Computed values

Formula; Case; Theory; Remark; HOMO offset relative to the polar orthorhombic Pca2_1 phase, with levels aligned at the anions [eV]; E_CBM − E_CBM(polar Pca21 phase), aligned at the anions [eV]
monoclinic (P21/c) Hf0.5Zr0.5O2 with Sc on 3.12% of cation sites and H on 1.56% of anion sites; zero pressure, one Zr16Hf15ScO63H SQS; HSE06 on r²SCAN+rVV10 geometries; not checked against measurements; -0.01; -0.24